Simulation summary

| Compound | Symmetry | Functional | Theoretical band-gap energy [eV] |
|---|---|---|---|
| BaSiH6 | Fm-3m | RS-DDH | 4.52 |
| SrAu2GeO4 | I222 | GW (G0W0@r2SCAN) | 1.46 |